DFT results

Formula  Space group  Method  Mean ε2 over 800–2500 nm (interband only, no Drude term)
AuFeTi₂  P4/mmm  r²SCAN  36